Calculated properties

compound  space group  case  method  remark  result
Zr6IrCu5  Cmmm  -  HISS  -  electronic DOS in a window of about ±0.4 eV centered on the Fermi energy 0.734 states/eV per atom
PtNi2Ga  I-4m2  -  r²SCAN+rVV10  -  electronic DOS in a window of about ±0.4 eV centered on the Fermi energy 1.133 states/eV per atom
In2Te  P-3m1  neutral indium interstitial, 54-atom cell  OFR2  doubtful  electronic DOS in a window of about ±0.4 eV centered on the Fermi energy 0.308 states/eV per atom
Ti3Cu  P4/mmm  neutral titanium-site vacancy (next to 4 Cu and 8 Ti), 32-atom cell  HSE12s  doubtful: the average over energy may be far from the value at the Fermi level itself, and can even change the other way  electronic DOS in a window of about ±0.4 eV centered on the Fermi energy 0.714 states/eV per atom
Ca2Ru4B2SnSi3  I4mm  -  PBEsol  -  electronic DOS in a window of about ±0.4 eV centered on the Fermi energy 0.334 states/eV per atom; enthalpy of mixing ΔH_mix from the P4/mmm end members CaRu2BSi2 and CaRu2BSn2 8.983 meV/atom
Pd  Fm-3m  substitutional antimony, 1 in 27  LDA  -  electronic DOS in a window of about ±0.4 eV centered on the Fermi energy 1.439 states/eV per atom
Sc2Zr2BiAs  I4mm  neutral zirconium antisite on the scandium site (9-fold site), 30-atom cell  mBEEF  -  electronic DOS in a window of about ±0.4 eV centered on the Fermi energy 0.802 states/eV per atom
InGaSe2  P4/mmm  -  optB88-vdW  -  electronic DOS in a window of about ±0.4 eV centered on the Fermi energy 0.402 states/eV per atom
Sn4Ge3Si3  Cm  lead replacing germanium (site 1 of 3), 1 in 9  PBEsol  -  electronic DOS in a window of about ±0.4 eV centered on the Fermi energy 0.159 states/eV per atom
TiAl  Pmma  -  r²SCAN+rVV10  -  electronic DOS in a window of about ±0.4 eV centered on the Fermi energy 0.927 states/eV per atom
In3Te4  R-3m  sulfur replacing tellurium (3-fold site), 1 in 16  OFR2  -  electronic DOS in a window of about ±0.4 eV centered on the Fermi energy 0.241 states/eV per atom
Ni3Si  Pm-3m  gold replacing silicon, 25% Au  HSE06  -  electronic DOS in a window of about ±0.4 eV centered on the Fermi energy 0.367 states/eV per atom; electron spin polarization in an energy window around E_F -25.54 %; total spin moment per cell 6.602 Bohr magnetons; maximum local spin moment 0.639 Bohr magnetons